- MgLaPd2Ge2 (P-3m1), (10-10) surface, 3.7 Å film: r²SCAN+SOC surface energy 1.4 J/m2
- Sc2PbZrO6 (scandium lead zirconium oxide) (R3), Mg_Sc center (site 2 of 2), 1 in every 8 substituted: DFT-r2SCAN (remark: doubtful: the moment doesn't fit the electron count, so bands are partly filled on this k-mesh) computed widest gap near the Fermi level 3.590 eV, computed gap between filled and empty levels 0.000 eV
- intermetallic RuIr4(10-11) surface (R-3m), 9.3 Å thick film: DFT-HSE06 work function 5.2 eV
- Y2ZnIn (P4/mmm), (110) surface, 5.1 Å film: DFT (LDA) (remark: doubtful) density of states within about 0.2 eV of the Fermi level 1.286 states/eV per atom
- ZrHgS2 (zirconium mercury sulfide) (C2/c), (100) surface plane, 9.3 Å thick film: DFT-r2SCAN surface energy 0.4 J/m2
- CuFeSb (copper iron antimonide), (11-20)-oriented film, approximately 8 Å thick: DFT-PBEsol lattice constant a 7.023 Å, lattice constant b 7.033 Å, mean distance to the nearest neighbour 2.468 Å, height between the outermost atoms 6.485 Å
- MgSnBr6 (R-3): MACE-MPA-0 (machine-learned potential) volume 30 Å³/atom
- intermetallic RuIr2Cu2Al4(100) surface (I-4m2), 6.1 Å thick film: DFT-HSE06 (remark: doubtful: it includes the strain energy of another functional's geometry) surface energy 0.5 J/m2
- ZrSiS (P4/nmm), As_Si center, 1 in every 8 substituted: DFT (LDA) (remark: doubtful: it includes the strain energy of another functional's geometry) substitution energy 0.2 eV
- intermetallic Ca3Ni2Ga4(010) surface (C2/m), 8.6 Å thick film: mBEEF work function 3.5 eV
- intermetallic Au8Ag(110) surface (I4/mmm), 18.3 Å thick film: DFT-HSE06 (remark: doubtful: it includes the strain energy of another functional's geometry) surface energy 0.9 J/m2
- ordered CdS0.75Te0.25(11-20) surface (R3m), 6.3 Å thick film: DFT-PBEsol electron affinity 4.1 eV
- ordered Hf0.5Zr0.5Sb0.5As0.5 (P-6m2): r²SCAN+SOC density of states within about 0.2 eV of the Fermi level 0.252 states/eV per atom
- intermetallic MnCu4In(10-10) surface (P63mc), 4.2 Å thick film: DFT-PBEsol density of states within about 0.2 eV of the Fermi level 0.575 states/eV per atom, spin polarisation near the Fermi level -21.58 %
- intermetallic Fe3Mo3Co (I4mm): PBEsol+DMFT computed band gap 0.0 eV
- intermetallic Ta2Ru3In (P4/mmm), In_Ru⁰ center (next to 6 Ru and 8 Ta), supercell of 24 atoms: r²SCAN+SOC density of states within about 0.4 eV of the Fermi level 0.740 states/eV per atom